## ordered AlSb0.25P0.75 (No. 215)
LDA results
energy of mixing from AlSb and AlP in the F-43m structure: 57.76 meV/atom